Simulation summary

crystal & space group & system & theory & remark & result \\
\hline
α-quartz SiO2 & P3221 & Zr on Si's site next to Zr on Si's site, net spin 0 μB at charge 0 and 1 μB at charge -1, in a metastable form at charge -1 & HISS & the same atoms are lower as another defect; the pair isn't bound at some charges & mass-weighted displacement ΔQ between charge states 0 and -1 7.68 amu^½ Å; maximum atomic displacement between charge states 0 and -1 0.66 angstrom \\
AlEt3 adsorbed on bare monoclinic HfO2(001) & - & coverage 0.95 per nm², intact & r²SCAN+rVV10 & the surface is metastable, as it has a lower form; at best metastable, as a reacted form is lower in r2SCAN+rVV10 & shortest C-Hf bond length between adsorbate and surface 2.48 angstrom; shortest H-Hf bond length between adsorbate and surface 2.32 angstrom; shortest Al-O bond length between adsorbate and surface 1.79 angstrom; largest Al-C bond length change upon adsorption 0.146 angstrom; largest C-H bond length change upon adsorption 0.024 angstrom \\
θ-Al2O3 & C2/m & F on O's site next to interstitial H, charge +1, spin 1/2, on the O site with 3 Al at a mean 1.83 Å, about C1 symmetry, nucleus: O with 1 H at 1.44 Å and 3 Al at 1.79 to 1.94 Å, 1.44 Å from the atom with the most spin & PBEsol on HSE06 geometries & this charge is never the stable one & a$_{iso}$(¹⁷O) -144 MHz; anisotropic part b of the ¹⁷O hyperfine interaction (A∥ = a$_{iso}$ + 2b) -33.9 MHz; nuclear quadrupole coupling constant of ¹⁷O 1.06 MHz; local spin population from Voronoi analysis 0.212 electrons \\